Simulation summary

Within r²SCAN+rVV10, a SrNbO3(100) (Pnma)/InGaSb2(100) (P-4m2) [zincblende (110)] stack (remark: this method failed a lab check: work of separation) is found to have an interfacial work of separation of 1.39 J m-2.

Within r²SCAN+rVV10 with dielectric-dependent hybrid r²SCAN band edges, F-43m AlSb(110) on I-42d CuInTe2(110) (remark: this method missed its lab check) is found to have a CBM of AlSb relative to CuInTe2 of 0.72 eV.

Within r²SCAN+rVV10, Pmmn TaNi3(010) on Fm-3m TaN(100) is found to have an interfacial work of separation of 4.58 J m-2, a shortest film–substrate distance of 1.94 Å and a work function of TaNi3 minus that of TaN of 1.62 eV.

the C-terminated WC(0001)/NiAl(110) interface was studied in r²SCAN+rVV10, where its interfacial work of separation equals 5.05 J m-2, its Wad (capped at 2γ_metal) equals 4.00 J m-2, its contact angle (CA) equals 0 ° and its interlayer distance at the interface equals 1.39 Å.

the KTaO3(110)/Ga(010) interface was studied in r²SCAN+rVV10 (remark: this method failed a lab check: a work of adhesion's change between two substrates), where its interfacial work of separation equals 0.86 J m-2, its Wad (capped at 2γ_metal) equals 0.86 J m-2 and its contact angle (CA) equals 111 °.

the junction between Mg0.25Cd0.75Se and Al0.1875In0.8125As grown on InAs(110) was studied in HSE06+SOC (remark: this method failed a lab check: barrier for electrons), where its CBM of Al0.1875In0.8125As relative to Mg0.25Cd0.75Se equals -0.318 eV.

Within r²SCAN with HSE06 band edges, CaSi on Si(110) is found to have an n-type Schottky barrier height of 0.53 eV and a p-type Schottky barrier height of 0.59 eV.

Within r²SCAN+rVV10, a BN(0001) (P63/mmc)/Ni(111) (Fm-3m) stack (remark: an idealized interface; this method failed its lab check) is found to have a high-frequency (clamped-ion) inverse interface capacitance of -5.4 m²/F and an interface contribution to EOT (frozen ions) of -1.9 Å.

Within r²SCAN+rVV10, Imm2 Cu2GeTe3(010) on F-43m CuCl(110) is found to have a shortest film–substrate distance of 2.33 Å and an interface dipole of -0.23 eV.

Within r2SCAN, the InGaP2(110)/Sn interface is found to have a specific interfacial energy of 0.51 J m-2.

Within r²SCAN+rVV10, the Mo2C(111)/K(110) interface is found to have an interfacial work of separation of 1.07 J m-2, a Wad (capped at 2γ_metal) of 0.26 J m-2, a contact angle (CA) of 0 ° and an interlayer distance at the interface of 1.93 Å.

amorphous Al0.8Zr0.2O1.6 on GaN was studied in r²SCAN with hybrid band edges (remark: a learned potential made the glass), where its VBM of GaN relative to Al0.8Zr0.2O1.6 equals 1.228 eV.